compound & symmetry & case & functional & remark & result \\
\hline
Rb₂PtSe₂ & Immm, no. 71 & biaxial ε_∥ = +2.4%, (100) plane & DFT-PBEsol & without LO-TO splitting & highest Γ-point phonon frequency 218 1/cm \\
Li₂PbF₆ & P3̄1m, no. 162 & - & optB88-vdW & doubtful & hole effective mass (harmonic mean over directions) 7.888 m₀ \\